| compound | method | remark | BDE at 298 K [kJ mol⁻¹] |
|---|---|---|---|
| gas-phase reaction Nb(NH2)5 → Nb(NH2)4 + NH2 | ωB97M(2)//PBE0-D3(BJ) | not checked against measurements | 281.9 |